Simulation summary

[MoO2(C6H4O2)(C6H5O2)(H2O)]- (solvent: water) (octahedral, singlet, ligand bound by 3 phenolic O, protonated at phenolic O; ligand, in any protonation state: catecholate) was studied in B3LYP-D4/C-PCM with 12 explicit outer waters, where its mean bond length from Mo to the ligand's phenolic O equals 2.008 angstrom, its average Mo=O bond length equals 1.728 angstrom, its mean bond length ⟨Mo–Ow⟩ equals 2.389 angstrom, its number of solute–outer water hydrogen bonds with the solute as donor equals 2 and its H-bond count with outer waters (solute as acceptor) equals 6.